First-principles data

amorphous InGaZnO4, O atom (bonded to 1 In and 2 Zn; to 1 In, 1 Ga and 2 Zn without the defect; 3.63 Å from the defect) at an O vacancy (charge 0; the missing O was bonded to 2 Ga and 1 Zn; nearest metals In at 2.1 Å, Zn at 2.1 Å, Ga at 2.2 Å, Ga at 2.9 Å and In at 3.2 Å) by LAK on r²SCAN geometries (remark: such values missed their lab check; a learned potential made the glass) -> quadrupole coupling C_Q of ¹⁷O 1.38 MHz